Task: estimate the RPBE//rev-vdW-DF2 result for the bond-breaking step N2O* → N2* + oxygen adatom on iridium (111) with a preadsorbed CO density of 7.8 nm⁻² (slab cell with a surface area of 1.03 nm²) (remark: the layer rearranges into a higher form than its reference, and a lower one may exist; the reactant is unbound in this method, so this means little).
Answer: reaction barrier measured from the adsorbed reactant 0.04 eV

Task: estimate the optB88-vdW//rev-vdW-DF2 result for the surface reaction Rh(CH2CHCH2)(CO)2_ads → Rh(CH2CHCH)(CO)2_ads + H_ads on Rh(111) with 7.9 × 10¹⁴ cm⁻² of preadsorbed O (slab cell with a surface area of 1.01 nm²) (remark: the same calculation in rev-vdW-DF2 missed its lab check on clean surfaces' barriers; the layer rearranges into a higher form than its reference, and a lower one may exist; the barrier may be too high, as the path starts above the reactants' lowest state; the search may have missed a lower arrangement of the layer).
Answer: reaction barrier measured from the adsorbed reactant 1.67 eV

Q: What does rev-vdW-DF2 give for the reaction (CH3)2NNH2* → N(CH3)2* + NH2* on Ru(0001) precovered with 2.9 CH2CHCH2 per nm² (1.02 nm² cell) (remark: this method missed its lab check on clean surfaces' barriers)?
A: The reaction barrier measured from the adsorbed reactant is 0.42 eV and the ΔE_TS relative to the clean surface (gas-phase reference for both) is 0.79 eV.

Task: estimate the optB88-vdW//rev-vdW-DF2 result for the elementary step CHOH* → COH* + H* on the Al/Cu-terminated θ-CuAl2(101) surface (remark: the same calculation in rev-vdW-DF2 missed its lab check).
Answer: reaction barrier measured from the adsorbed reactant 1.25 eV